First-principles data

Within PET-OMat-S (machine-learned potential), tetragonal Al6 N8 Sn1 Zn1 (space group P-42m, #111) is found to have a compression modulus of 174 GPa.

Within PBEsol, triclinic Ba1 Ge1 Sr1 Te5 (space group P1, #1) is found to have a compression modulus of 29 GPa.

orthorhombic ordered W₀.₅Mo₀.₅Co (space group Cmmm, #65) was studied in MACE-MPA-0 (machine-learned potential), where its compression modulus equals 279 GPa.

Within MACE-MPA-0 (machine-learned potential), orthorhombic Co1 Mo1 Ru1 W1 (space group Pmm2, #25) is found to have a compression modulus of 246 GPa.

tetragonal ordered AlP₀.₈As₀.₂ (space group I-4, #82) was studied in PET-OMat-S (machine-learned potential), where its compression modulus equals 80 GPa.

Within PBEsol, tetragonal Ga1 Pt8 (space group I4/mmm, #139) is found to have a compression modulus of 271 GPa.

Within PBEsol, orthorhombic As1 O4 W1 (space group Amm2, #38) is found to have a compression modulus of 125 GPa.

Within PBEsol, cubic Co7 Rh1 (space group Fm-3m, #225) is found to have a compression modulus of 236 GPa.